Compound; System; Theory; Remark; Result
m-zirconia; Zr-site Ge next to Zr-site Ge (GeZr–GeZr), charge 0, atom: Ge with 5 O at 1.83 to 1.95 Å, part of the defect; r2SCAN ΔSCF; such values missed their lab check; "core-level Ge 2p binding-energy shift (relative to Ge on Zr's site at charge 0) 0.04 eV; initial-state part of the Ge 2p shift (relative to Ge on Zr's site at charge 0) 0.01 eV; final-state (screening) part of the Ge 2p shift (relative to Ge on Zr's site at charge 0) 0.03 eV"
cubic diamond (carbon); substitutional Ge dopant next to a substitutional Mg dopant (GeC–MgC), charge 0, atom: Ge with 6 C at 1.86 to 2.33 Å and 1 Mg at 2.22 Å, part of the defect; HSE06 ΔSCF on r2SCAN geometries; "such values missed their lab check; one k-point can split like atoms by about 0.3 eV"; core-level Ge 2p binding-energy shift (relative to Ge on C's site at charge 0) 0.00 eV